DFT results

| crystal | space group | method | result |
|---|---|---|---|
| RbKCu4P2 | I-4m2 | r2SCAN+rVV10 | E_hull 115 meV/atom; cohesive energy per atom 3.37 eV/atom; volumetric mass density 3.84 g cm⁻³ |
| C12H10CdN6O3 | P-1 | r2SCAN+rVV10 shifted to the HSE06 gap | real part of the refractive index at 589 nm with the electric field 27° off the a axis 1.69; refractive index n for 589 nm light polarised almost normal to the a–b plane 1.85; index of refraction at 44° to the b-axis for a wavelength of 589 nm 2.04 |